DFT results

With r2SCAN meta-GGA, we obtain for ordered Sc₀.₂₅Al₀.₇₅N (space group No. 38) a density of 3.31 g cm⁻³, an energy relative to the most stable decomposition products of 201 meV per atom and a cohesive energy Ec of 5.81 eV atom⁻¹.

With r2SCAN+rVV10, we obtain for Hg₄BeSe₅ (space group No. 82) a density of 7.72 g cm⁻³, an energy relative to the most stable decomposition products of 35 meV per atom and a cohesive energy Ec of 2.39 eV atom⁻¹.

Calculations on Sc₄TaN₅ (space group No. 71) with r2SCAN+rVV10 yield a density of 6.50 g cm⁻³, an energy relative to the most stable decomposition products of 37 meV per atom, a cohesive energy Ec of 7.02 eV atom⁻¹ and a DOS at EF of 0.17 per eV per atom.

With r2SCAN meta-GGA, we obtain for Sr₃W₂O₉ (space group No. 15) a density of 7.10 g cm⁻³, an energy relative to the most stable decomposition products of 20 meV per atom and a cohesive energy Ec of 6.27 eV atom⁻¹.

Calculations on Na₁₅CuPt₈H₁₆F₆₄ (space group No. 5) with r2SCAN meta-GGA yield a density of 4.50 g cm⁻³, an energy relative to the most stable decomposition products of 12 meV per atom and a cohesive energy Ec of 3.60 eV atom⁻¹.

Calculations on KAs (space group P212121) with r2SCAN+rVV10 yield a density of 3.11 g cm⁻³, an energy relative to the most stable decomposition products of -26 meV per atom and a cohesive energy Ec of 2.58 eV atom⁻¹.

Calculations on Sc₂PtSi₃ (space group No. 38) with r2SCAN meta-GGA yield a density of 5.99 g cm⁻³, an energy relative to the most stable decomposition products of 308 meV per atom, a cohesive energy Ec of 5.25 eV atom⁻¹ and a DOS at EF of 0.38 per eV per atom.

Calculations on Tc₃Ni (space group No. 194) with r2SCAN meta-GGA yield a density of 11.10 g cm⁻³, an energy relative to the most stable decomposition products of -62 meV per atom, a cohesive energy Ec of 5.98 eV atom⁻¹ and a DOS at EF of 0.51 per eV per atom.